First-principles data

r²SCAN+rVV10 predicts that Bi2Sn2Se2S3 [P-3m1] (orbitals: Bi S Se Sn) has a S p contribution to the monolayer conduction band minimum of 1 %, a monolayer CBM Se(s) fraction of 4 %, a Se p contribution to the monolayer conduction band minimum of 2 %, a monolayer CBM Sn(s) fraction of 0.0 % and a Sn p contribution to the monolayer conduction band minimum of 37 %.